With PBEsol, we obtain for the band of the symmetric Si-C stretch of CH3 bonded to Si (one mode per cell) at the reacting site after the step O-H* + SiMe3(NMe2) → O-SiMe3* + HNMe2 on hydroxylated MgO(111), with 13.1 bridging OH per nm² (cell covering 0.9 square nanometres) (remark: not checked against measurements; the product may have lower forms) an integrated IR absorption intensity per cell, polarised along the surface normal of 1.7 km/mol. With PW6B95-D3(BJ)//ωB97X-D3(BJ), we obtain for the reaction of WO2Cl2 with HCOOH to form WO2(HCOO)Cl and HCl in the gas phase (remark: the same calculation in ωB97M-V missed its lab check on transition metals' reaction enthalpies) a ΔrH(298 K) of 18.5 kJ mol⁻¹. With r²SCAN, we obtain for GaAs in F-43m (uniaxial strain εzz, z ⊥ (100), εxx = εyy = εxy = 0) a true stress at 1.2% tensile strain of 1.38 GPa, a true stress at 3% tensile strain of 3.37 GPa, a true stress at 6% tensile strain of 6.46 GPa, a true stress at 9% tensile strain of 9.26 GPa, a true stress at 12% tensile strain of 11.8 GPa and a true stress at 15% tensile strain of 14.0 GPa. With scalar-relativistic r2SCAN, we obtain for a two-atom system of uncharged I and Cs in free space (best candidate found for the electronic ground state) a relative energy E_rel of the second-lowest vs. the lowest electronic configuration found at 0.35 Å of 0.42 eV, a relative energy E_rel of the second-lowest vs. the lowest electronic configuration found at 0.6 Å of 0.69 eV, a relative energy E_rel of the second-lowest vs. the lowest electronic configuration found at 0.8 Å of 0.05 eV, a relative energy E_rel of the second-lowest vs. the lowest electronic configuration found at 0.9 Å of 0.58 eV, a relative energy E_rel of the second-lowest vs. the lowest electronic configuration found at 1 Å of 0.45 eV and a relative energy E_rel of the second-lowest vs. the lowest electronic configuration found at 1.1 Å of 0.56 eV. With harmonic transition-state theory on optB88-vdW//rev-vdW-DF2, we obtain for the reaction Ti(N(CH3)2)2(C2H5)Cl* → Ti(N(CH3)2)2Cl* + C2H5* on Al-terminated Al3Ti(110) (remark: the same calculation in rev-vdW-DF2 missed its lab check on barriers) a log10 k_fwd (s⁻¹) at 200 °C of 7.1, a log10 k_fwd (s⁻¹) at 300 °C of 8.3, a log10 k_fwd (s⁻¹) at 400 °C of 9.1 and a log10 kb (s⁻¹ per site, unit coverages) at 300 °C of 3.3. Calculations on Cd single atom + V_S(top) + V_S(bottom), same column, in free-standing 1H-TaS2 monolayer with r2SCAN+rVV10 on rev-vdW-DF2 geometries (remark: not checked against measurements; noisy, as this method makes the sheet falsely magnetic) yield a trans-sheet penetration energy barrier measured from the as-landed position of 2.31 eV. Calculations on the aqueous equilibrium C6H6O2 ⇌ C6H5O2⁻ + H⁺ (ligand, in any protonation state: catecholate) with r2SCAN-D4/SMD//B3LYP-D4 with 12 explicit outer waters (remark: the method's mean absolute error on like measurements is 2.0 log units) yield an acid dissociation exponent at 25 °C of 6.9. Calculations on a coherent epitaxial Co film on V(110) (θ = 3 ML) with r2SCAN+rVV10 (remark: the slab's magnetism may be an artefact) yield a work function, φ of 4.57 eV, a min. distance, first deposited layer to substrate vanadium atoms of 2.49 angstrom, an average Bader charge of the first-layer atoms of -0.32 e, a top-layer spin magnetic moment per atom (Hirshfeld, absolute value) of 1.99 Bohr magnetons and a d-band center (εd) of the topmost layer relative to EF of -1.76 eV.